Simulation summary

crystal  system  theory  remark  stable charge state q at E$_{F}$ = E$_{V}$ (amorphous InGaZnO$_{4}$) [e]  stable defect charge for the Fermi level at the bottom of the conduction band of amorphous InGaZnO$_{4}$ [e]
near-interfacial V_O in model 2 of an amorphous SiO$_{2}$/InGaZnO$_{4}$ bilayer, both layers amorphous  a-SiO$_{2}$ side of interface 2, d = 0.5 Å  HSE06  one site in one model; shallow levels aren't counted; includes a wider rearrangement of the stack  2  0.00